Simulation summary

[r2SCAN+rVV10] OH-covered a-HfO2 with 6.7 OH nm⁻², reaction O-AlMe2* + H2O → O-AlMe(OH)* + CH4 (co-reactant's ligand exchange; following O-H* + AlMe3 → O-AlMe2* + CH4; the grafted Al is bonded to one O and one OH of the surface), 1.19 nm² surface cell (remark: one patch of a glass that a learned potential made; other bonds change too): length of the new Al-O bond in the product = 1.78 Å, length of the new H-O bond in the product = 0.96 Å